Simulation summary

Calculations on a neutral vacant Ba site (Va_Ba) in Ba2PdZn3Ga4 [P-4m2] (30-atom simulation cell, with respect to the elemental phases) with optB88-vdW (remark: doubtful: it includes the strain energy of another functional's geometry) yield a formation energy of 3.01 eV.

Calculations on a neutral vacant O site (Va_O) (site 2 of 8) in CaLa3Ti4O12 [Pm] (40-atom simulation cell, with respect to the elemental phases) with HSE (remark: doubtful: it includes the strain energy of another functional's geometry) yield a formation energy of 6.24 eV.

With TASK, we obtain for Ca3InO [Pm-3m] a density of states within about 0.4 eV of the Fermi level of 0.469 states/eV per atom.

With DFT-LDA, we obtain for Cs2IrCl4IBr [I4mm] a magnetic moment of 0.10 μB per atom.

With GGA-PBEsol, we obtain for a neutral V interstitial in VSiC2 [P3m1] (48-atom cell, from the pure elements) a formation energy of -0.23 eV.

With r²SCAN, we obtain for Au on the Pt site (Au_Pt) in MnPt2Ag [P2/m] (1 in every 16 substituted) a lattice constant a of 2.826 Å, a lattice constant b of 2.826 Å, a lattice constant c of 7.786 Å, a mean distance from the doped site to its 12 nearest neighbours of 2.824 Å and a change in volume per atom of 0.606 %.

With GGA-PBEsol, we obtain for Sc4Ag2ZnGa [R-3m] a lowest optical phonon at the zone centre (negative if imaginary) of 61.77 cm⁻¹.

With WC, we obtain for a (010) slab of FePd5 (t ≈ 11 Å, outermost Pd atoms replaced with Pt) a work function of 5.35 eV.

With SevenNet-l3i5 (machine-learned potential), we obtain for Ir substituting for Pt (next to 3 Pt and 3 Te) in mitrofanovite Pt3Te4 [R-3m] (1 in 12) a substitution energy of 0.67 eV.

With BLYP, we obtain for Sc3InAl4N8 [Pm] (remark: doubtful: it includes the strain energy of another functional's geometry) a formation energy of -1.35 eV per atom.

With PET-OMat-S (machine-learned potential), we obtain for Co7Cu3 [P3m1] a formation energy of 0.05 eV per atom.

With r²SCAN, we obtain for the (001) surface of PtCu2 [I4_1/amd] (11.1 Å thick film) a mean distance to the nearest neighbour of 2.582 Å, a distance between the film's outermost nuclei of 9.196 Å and a shortest distance between two atoms of 2.566 Å.

Calculations on BaCoTe2O8 [C2/m] with r²SCAN yield a formation energy of -1.38 eV per atom.

With OFR2, we obtain for rutile-type tungsten dioxide a calculated band gap of 0.00 eV.

Calculations on Sn on the As site (Sn_As) in ScAsS3 [Pnma] (1 in every 8 substituted) with r2SCAN+D3(BJ) yield a lattice constant a of 9.515 Å, a lattice constant b of 3.639 Å, a lattice constant c of 12.70 Å, a mean distance from the doped site to its 3 nearest neighbours of 2.574 Å and a change in volume per atom of -0.293 %.

Calculations on Al on the Ga site (Al_Ga) (site 3 of 3) in Sr2Ir3AgGa4 [C222] (1 in every 12 substituted) with GGA-PBEsol yield a density of states within about 0.4 eV of the Fermi level of 0.466 states/eV per atom.